crystal & case & method & remark & mean bond distance of the stretching bonds [Å] \\
\hline
Q³ α-cristobalite SiO$_{2}$(101) surface (4.9 SiOH nm⁻²) & band of the O-H stretch of hydrogen-bonded OH bonded to Si (one mode per cell) at the reacting site after the step O-Hf(C5H5)(NMe2)(OH)* + H2O → O-Hf(C5H5)(OH)2* + HNMe2 (earlier: HfCp(NMe2)3 binds at O-H and loses NMe2 as HNMe2, then H2O replaces the grafted group's NMe2 with OH, releasing HNMe2), slab model with a cell area of 1.6 nm² & rev-vdW-DF2 & the product may have lower forms & 0.995 \\